Simulation summary

* Cs4Cu3AgO4 (space group Fmm2): r2SCAN θD from elastic constants 159.0 K
* Zr4Zn2In5 (space group P2/m): HSE06 θD from elastic constants 335.3 K
* Mn4GaGe (space group Cmcm, No. 63): SevenNet-l3i5 (machine-learned potential) θD from elastic constants 256.5 K
* titanite-type CaAlSiO4F: HSE06 θD from elastic constants 737.1 K
* MoRu4Ni3 (space group Pmm2, No. 25): r2SCAN θD from elastic constants 444.4 K
* Ti2Ta (space group P6/mmm): PBEsol θD from elastic constants 279.2 K
* LiAgScAlSe4 (space group I-4): PET-OMAD-S (machine-learned potential) θD from elastic constants 191.1 K
* SnGeSi5C (space group I-4, No. 82): r2SCAN θD from elastic constants 546.7 K